{"compound": "gas-phase dissociative electron attachment e⁻ + GaMe(nBu) → GaMe + nBu⁻", "method": "r2SCAN-D4//ωB97X-D3(BJ)", "remark": "not checked against measurements", "Eth (thermochemical, 0 K) [eV]": 1.44}
{"compound": "electron-attachment-induced fragmentation of vapor-phase SF₂Br into SF₂⁻ and neutral Br", "method": "r2SCAN-D4//ωB97X-D3(BJ)", "remark": "not checked against measurements", "Eth (thermochemical, 0 K) [eV]": -0.64}
{"compound": "the gas-phase dissociative ionization e⁻ + BEt3 → BEt2⁺ + C2H5 + 2 e⁻", "method": "CCSD(T)//ωB97X-D3(BJ)", "remark": "not checked against measurements", "Eth (thermochemical, 0 K) [eV]": 10.19}
{"compound": "dissociative ionization of gaseous GeF₃Cl into GeF₃ + Cl⁺ + 2 e⁻ by electron impact", "method": "PBE0-D3(BJ)//ωB97X-D3(BJ)", "remark": "not checked against measurements", "Eth (thermochemical, 0 K) [eV]": 16.90}
{"compound": "the gas-phase dissociative electron attachment e⁻ + HfEt(NMe2)2 → Hf(NMe2)2⁻ + C2H5", "method": "ωB97M-V//ωB97X-D3(BJ)", "remark": "not checked against measurements", "Eth (thermochemical, 0 K) [eV]": 2.74}
{"compound": "the gas-phase dissociative electron attachment e⁻ + ZrHCl → ZrCl⁻ + H", "method": "PBE0-D3(BJ)//ωB97X-D3(BJ)", "remark": "not checked against measurements", "Eth (thermochemical, 0 K) [eV]": 2.01}
{"compound": "gas-phase ion-pair formation e⁻ + SnH2(OMe2) → SnH2⁻ + Me2O⁺ + e⁻", "method": "ωB97M-V//ωB97X-D3(BJ)", "remark": "not checked against measurements", "Eth (thermochemical, 0 K) [eV]": 9.24}
{"compound": "gas-phase dissociative ionization e⁻ + InMe2(OH2) → InMe(OH2) + CH3⁺ + 2 e⁻", "method": "PBE0-D3(BJ)//ωB97X-D3(BJ)", "remark": "not checked against measurements", "Eth (thermochemical, 0 K) [eV]": 11.16}
{"compound": "the gas-phase dissociative ionization e⁻ + SiMe2Cl2 → SiMe2Cl⁺ + Cl + 2 e⁻", "method": "PBE0-D3(BJ)//ωB97X-D3(BJ)", "remark": "not checked against measurements", "Eth (thermochemical, 0 K) [eV]": 11.58}
{"compound": "gas-phase dissociative electron attachment e⁻ + GeMe3(SiCl3) → GeMe2(SiCl3)⁻ + CH3", "method": "PBE0-D3(BJ)//ωB97X-D3(BJ)", "remark": "not checked against measurements", "Eth (thermochemical, 0 K) [eV]": 0.96}
{"compound": "electron-attachment-induced cleavage of vapor-phase WCl(NH₂) into neutral W(NH₂) and the atomic chlorine anion", "method": "r2SCAN-D4//ωB97X-D3(BJ)", "remark": "not checked against measurements; a ground state's spin is unsure", "Eth (thermochemical, 0 K) [eV]": 1.44}
{"compound": "the gas-phase ion-pair formation e⁻ + AlCl2(OSiH3) → AlCl(OSiH3)⁺ + Cl⁻ + e⁻", "method": "CCSD(T)//ωB97X-D3(BJ)", "remark": "not checked against measurements", "Eth (thermochemical, 0 K) [eV]": 8.94}